First-principles data

compound  symmetry  functional  remark  ΔHf [eV per atom]
rhombohedral Ni2RuSi4  R-3m  LDA  -  -0.42
orthorhombic Bi2Pb2S7  Imma  LDA  doubtful: it includes the strain energy of another functional's geometry  -0.27
tetragonal Fe10LuP2  P4/nmm  GGA-PBE  -  -0.29
Mo4S6TeSe  P1  PET-OMat-S+D3(BJ) (machine-learned potential)  -  -0.88
hexagonal Al2BeP2  P6_3/mmc  MACE-MPA-0 (machine-learned potential)  -  -0.08
trigonal Zn4Pb4Se7Te  P3m1  GGA-PBEsol  -  -0.41
hexagonal zirconium digermanide  P6_222  LDA  doubtful: it includes the strain energy of another functional's geometry  -0.61
Sc3ZrRu4  C2/m  HSE  doubtful: it includes the strain energy of another functional's geometry  -0.79
cubic Au3Ge  Pm-3m  HSE  doubtful: it includes the strain energy of another functional's geometry  0.14
BiTlF6  R-3  AM05  -  -2.02
trigonal Sc3As2Te  P-3m1  LAK  -  -1.36
rhombohedral Lu6TeO12  R-3  r²SCAN  -  -3.42
Ti4FeC2N3  R3m  RPA@r2SCAN  -  -1.05
tetragonal ZnAg2GeSe4  I-42m  r²SCAN  -  -0.37
Y4O3  I4/mmm  r²SCAN  -  -2.62
orthorhombic Ir6NbHf2Sc3  Cmmm  r²SCAN  -  -0.94
ScYSe3  P21/m  GGA-PBEsol  -  -1.76
OsTeSe  P2/m  HSE  doubtful: it includes the strain energy of another functional's geometry  -0.23
monoclinic IrCo3Ge4  C2/m  SevenNet-0 (machine-learned potential)  -  -0.27
hexagonal Bi2Hf6As  P-62m  optB88-vdW  doubtful: it includes the strain energy of another functional's geometry  -0.30
tetragonal Ni2TaCd  P4/mmm  RPA@r2SCAN  -  -0.14
orthorhombic SnInAl2Cu2Sc2  Cmmm  PET-MAD-S 1.6 (machine-learned potential)  -  -0.33
tetragonal Pt3MoSi2  P4/mmm  r²SCAN  -  -0.18
rhombohedral Sn2CaBaO6  R32  RPA@r2SCAN  -  -2.48